First-principles data

1. CaCrF6 (R-3m), on the lattice of SrCrF6: PBEsol+DMFT maximum PM-phase persistent d-shell moment 1.961 Bohr magnetons, maximum equal-time d-shell moment 2.204 Bohr magnetons